Calculated properties

TiNi2Si3 in R3m, No. 160, at 3 GPa / DFT-r2SCAN / volume change -1.720 %